First-principles data

[DFT-r2SCAN] Al substituting for Si at the coincidence interface of C54 TiSi2(001) with N-terminated wurtzite AlN(000-1), substituting for Si 0.8 Å from the interface plane, one solute atom per 0.79 nm², matched at 4:9 surface cells, rotated by 0.1°, AlN strained by 2.5% and 1.9%, with a the shortest axis and c the longest (remark: not checked against measurements; an idealized interface, with no sites tried inside the AlN): E_seg relative to a substitutional site in bulk TiSi2 (negative if bound) = -0.58 eV
[DFT-r2SCAN] Al substitution for Ti at the (101) TB of C54 TiSi2, one solute atom per 0.80 nm², with a the shortest axis and c the longest (remark: not checked against measurements): segregation energy at the most stable site, relative to a substitutional site in bulk TiSi2 (negative = favorable segregation) = -0.22 eV